Simulation summary

| Formula | Symmetry | Functional | Result |
|---|---|---|---|
| LiRhO₂ | R3m | r2SCAN | D_calc 5.967 g cm⁻³; mean nearest-neighbour (NN) spacing 2.079 Å; lattice parameter a 3.022 Å; unit-cell parameter c 14.97 Å; average nearest-neighbor distance at the 7-coordinate Li site 2.294 Å |
| Pb₂SnS₃ | P3̄m1 | LDA | theoretical Eg 0.00 eV |
| La₂TeSeH₂ | P6̄m2 | r2SCAN+rVV10 | volume per atom 21.2 Å3/atom |
| ScGaBi2S6 | Pm | DD-RSH-CAM | theoretical Eg 1.62 eV |
| MgCd₃S₂Te₂ | Fmm2 | HSE06 | theoretical Eg 1.70 eV |
| CoAgSn₄ | P4/mmm | PET-OMat-S (machine-learned potential) | bulk modulus 53 GPa |
| CsNaLi₂Se₂ | P4mm | PBEsol | bulk modulus 21 GPa |
| Y3Al | Pm-3m | HSE12s | theoretical Eg 0.00 eV |